compound & space group & system & theory & unit-cell edge length a [Å] & c-axis lattice parameter [Å] & mean dopant-site bond length (CN = 11) [Å] & atomic volume change ΔΩ/Ω$_0$ [%] \\
\hline
SrRh6Sb3As & P-6m2 & Ni substituting for Rh (11-fold site), 1 in 18 & DFT (r2SCAN) & 7.511 & 3.979 & 2.836 & -0.363 \\